Simulation summary

## Hg2AsBr [R3m, #160]
TPSS results
density of states within about 0.2 eV of the Fermi energy: 0.139 states/eV per atom

## Zr2CN [P4/mmm, #123], same cell size and shape as Ti2CN
PBE results
density of states within about 0.2 eV of the Fermi energy: 0.219 states/eV per atom
mean Fermi speed: 8.405 10⁵ m/s